DFT results

At the DFT-r2SCAN level, tungsten at the hafnium position neighboring silicon at the hafnium position in baddeleyite-type HfO2 (charge +1, C1 symmetry, local vibrational mode: the highest of 2, mainly a stretch of O-Si) (remark: its lab check passed, but had no case like this) shows an isotopic shift Δν in the harmonic approximation (³⁰Si relative to ²⁸Si at the Si atom of the defect) of -5.7 cm-1 and a harmonic wavenumber shift Δν for ¹⁸O-for-¹⁶O substitution at one oxygen atom 1.64 Å from the defect's silicon of -38.3 cm-1.
According to DFT-r2SCAN, nitrogen at the sulfur position neighboring chlorine at the sulfur position in 2H-MoS2 [P6_3/mmc, hexagonal] (2H polytype, at the measured lattice, charge 0, C3v symmetry, local vibrational mode: the highest of 3, 2-fold degenerate) has a harmonic wavenumber shift Δν for ¹⁵N-for-¹⁴N substitution at the defect's nitrogen atom of -18.4 cm-1.
At the DFT-r2SCAN level, nitrogen at the oxygen position neighboring nitrogen at the oxygen position in bixbyite Y2O3 (charge +1, C2 symmetry, local vibrational mode: the only one, mainly a stretch of N-N) (remark: its lab check passed, but had no case like this) shows a harmonic isotopic shift on replacing both ¹⁴N atoms of the defect with ¹⁵N of -35.8 cm-1.
According to DFT-r2SCAN, a hydrogen interstitial defect neighboring a hydrogen interstitial defect in 3C-SiC (3C polytype, charge 0, Cs symmetry, local vibrational mode: the 4th highest of 5, a bend or wag of H across its bond to Si) has an isotope shift of the harmonic frequency on replacing both H atoms of the defect with D of -357.4 cm-1 and a ratio of harmonic wavenumbers before and after replacing both H atoms in the defect with deuterium of 1.345.